Calculated properties

Q: What does HSE06 give for orthorhombic O<sub>4</sub>SSr [Cmcm]?
A: The energy of formation is -2.32 eV per atom.
Measurements on O4SSr (Pnma) find a formation enthalpy of -1453.1 kJ/mol, or -2.5101 eV/atom (298 K).

Q: What does r2SCAN+rVV10 give for Fe3VS4 [P63mc]?
A: The energy of formation is -0.73 eV per atom.

Task: estimate the HSE06 result for rhombohedral CCuN [R3m].
Answer: energy of formation 0.32 eV per atom
As measured, CCuN (phase not stated) has a formation enthalpy of 96.2 kJ/mol, or 0.332 eV/atom (298 K).

Task: estimate the HSE06 result for GeO2 [R3].
Answer: energy of formation -1.66 eV per atom
Measurements on GeO2 (quartz type, P3121) find a formation enthalpy of -131.7 kcal/mol.